r2SCAN run on unsaturated Si bond (backing atoms Ge, Ge, O) in the vicinity of the boundary between HfO2/SiO2 and Si0.75Ge0.25(001) constrained to the Si in-plane lattice parameter, 0.4 Å into the Si0.75Ge0.25 from interface 4, the lower (001) face of Si0.75Ge0.25 against SiO2, total charge -1, reaction: Si-H + H in a bond of the channel → bare Si + H2 (remark: one path at one site in one model; the bonds that change differ from those named; an end point may not be fully relaxed; the same calculation in HSE06 missed its lab check) finished: energy of the initial state relative to the neutral dangling bond alone, H2 in the gas and an electron at the conduction edge of Si0.75Ge0.25 = -0.90 eV, energy of the transition state relative to the neutral dangling bond alone, H2 in the gas and an electron at the conduction edge of Si0.75Ge0.25 = 0.53 eV
r²SCAN+rVV10 run on initially bare (110)-oriented rutile TiO2 after a surface uptake of 3.5 × 10¹⁴ HCl/cm², 1.15 nm² cell (remark: a rebuilt layer, which a real surface needn't reach; sensitive to the slab's thickness) finished: E_vac(modified) − E_vac(unmodified), each relative to the potential deep in the slab = 0.48 eV
r²SCAN + spin-orbit coupling run on Al13Ba7 (space group #164), r2SCAN structure finished: resistivity–mean free path product for transport along a, constant-λ approximation = 25.1 ×10⁻¹⁶ Ω m², ρλ along the c axis at constant λ = 81.5 ×10⁻¹⁶ Ω m², product of bulk resistivity and electron mean free path ρ_0λ (constant λ, conductivity averaged over directions) = 32.6 ×10⁻¹⁶ Ω m²
BEEF-vdW on rev-vdW-DF2 geometries run on bare Mo(110) surface, ordered monolayer of the carboxylic acid C9H18O2 (R-COOH → RCOO* + ½ H2, R = octyl), 4.77 molecules per nm², 1 per cell (remark: not checked against measurements) finished: work function Φ of the uncoated substrate = 4.79 eV
HSE06-D3(BJ)//r²SCAN+rVV10 run on clean Si(001)-2×1 with rebonded SB steps, reaction SiH3Cl(g) → SiH2Cl* + H* (dissociative adsorption) at two neighbouring rebonded atoms at a step's foot (bare Si and bare Si), 4.73 nm² cell (remark: not checked against measurements; a structure isn't fully relaxed; the steps were kept buckled, though a level form with spins is lower in some methods) finished: reaction energy relative to the separated reactants = -2.58 eV
ωB97M-V/SMD//B3LYP-D4 run on third transition state in the aqueous cleavage of the Si-O bond of Si(NH2)2(OH)-OSiH3 (a cluster model of silicon oxynitride) by H3PO4, 3 further explicit waters, etchant at 1 mol/L, associative path; at this point: Si-O forms finished: Wiberg bond order between the central Si and the leaving O = 0.65, q_IAO(central Si) = 1.81 e, IAO charge q(O) of the leaving atom = -1.03 e, WBI of the forming Si–O bond = 0.21
binary-encounter-Bethe (BEB) theory on Hartree-Fock orbitals with an ωB97M-V threshold run on gaseous GeMe(CF3), name: methyl(trifluoromethyl)germanium (remark: not checked against measurements) finished: peak total electron-impact ionisation cross-section = 10.1 Å², energy of the electron-impact ionisation cross-section maximum = 89 eV
r²SCAN+rVV10 run on free-standing (001) slab of polar orthorhombic (Pca21) ZrO2 with 8 cation layers, polar axis c, with 1 × (OH⁻ added on the positive face and H⁺ added on the negative face) per 27 Å² cell (remark: not checked against measurements) finished: cation interlayer distance d_1,2, counted from the positive polar face = 2.445 Å, cation interlayer distance d_2,3, counted from the positive polar face = 2.529 Å, cation interlayer distance d_3,4, counted from the positive polar face = 2.532 Å, cation interlayer distance d_4,5, counted from the positive polar face = 2.541 Å, cation interlayer distance d_5,6, counted from the positive polar face = 2.539 Å, cation interlayer distance d_6,7, counted from the positive polar face = 2.558 Å
B2GP-PLYP-D3(BJ)//ωB97X-D3(BJ) run on YBr(NH2)⁻ + Br dissociation channel of electron attachment to an isolated YBr2(NH2) molecule (remark: not checked against measurements) finished: thermochemical onset at 0 K = 3.60 eV
LDA run on perovskite SrTiO3 with 4 Ca for Sr in 8 formula units, one quasi-random cell, (001) film at 0% biaxial strain, space group Pm, pseudocubic axes a ≤ b, single domain at 0 K and fixed strain (remark: the same calculation in r2SCAN+rVV10 missed its lab check; the perovskite cell's tilts and polarity may come from its cation order; for one orientation of the dopants; the cell is polar, so this may be a frozen ferroelectric's response; omits the quantum motion that keeps real SrTiO3 non-polar) finished: mean static dielectric constant ε_0 = 189, out-of-plane static κ = 129, static κ along the a axis = 52.7, static dielectric tensor component ε_bb = 386, static dielectric tensor component ε_cc = 129
HSE06 run on Y on Al's site in a stack of amorphous Al2O3 between TiN(001) electrodes with 5.2 more O per nm², 3.6 Å from the electrode's outer plane at interface 1, in the amorphous Al2O3, at a site bonded to 1 N + 5 O, 8.6×10¹³ per cm² (remark: one site in one model; the defect moves or rebonds away from this site) finished: number of electrons donated to the metal gate by the defect, Bader partitioning = -0.15, yttrium Bader charge = 2.32 e
PBEsol on r²SCAN geometries run on Ta2C (space group P-3m1), dissolved Si, rich limits set by the pure elements or spontaneous vacancies, ignoring other compounds (remark: not checked against measurements) finished: equilibrium activation energy for diffusion by the interstitial mechanism, relative to its most stable site (Ta-rich limit) = 5.04 eV, equilibrium activation energy for diffusion by the interstitial mechanism, relative to its most stable site (C-rich limit) = 5.26 eV
r²SCAN+rVV10 run on bare Au(111), reaction MoCl5 → MoCl4* + Cl* (dissociative adsorption), 1.16 nm² cell (remark: not checked against measurements) finished: adsorption energy prior to reaction, negative for binding = -1.91 eV, reaction energy relative to the separated reactants = -1.60 eV, product energy referenced to the separated reactants, at the energetically preferred site found = -1.68 eV
HSE06 run on Lu/Nb co-substituted HfO2 (monoclinic, P21/c) with cation fractions of 12.5% and 12.5%, respectively, stress-free, one quasi-random Hf24Lu4Nb4O64 cell finished: mean static dielectric constant at fixed strain = 18.6, smallest principal component of the clamped static dielectric tensor = 15.3, second-largest principal static permittivity at constant strain = 19.2, largest principal static relative permittivity ε^S = 21.4
DD-RSH-CAM run on tetragonal hafnium oxide, N replacing O (N_{O}) (remark: a charge may not be stable; this method missed its lab check) finished: transition level ε(4+/3+) measured from the VBM = 2.65 eV, transition level ε(4+/3+) measured down from the CBM = 4.67 eV, transition level ε(3+/2+) measured from the VBM = 2.74 eV, transition level ε(3+/2+) measured down from the CBM = 4.58 eV, transition level ε(2+/1+) measured from the VBM = 2.80 eV, transition level ε(2+/1+) measured down from the CBM = 4.52 eV
r²SCAN on r²SCAN+rVV10 geometries run on (0001) face of beta-Si3N4 bearing 6.0 NH2 and 6.0 NH species per square nanometre, Si atom (bonded to 4 Cl, and to N of the surface) of intact adsorbed SiCl4, coverage 0.67 per nm² finished: ground-state QTAIM charge of Si = 2.90 e, atoms-in-molecules (AIM) charge on Si with the core vacancy present and its charge counted = 2.24 e, Bader electrons gained by the adsorbate upon core-hole creation (overestimates the charge transfer) = 0.35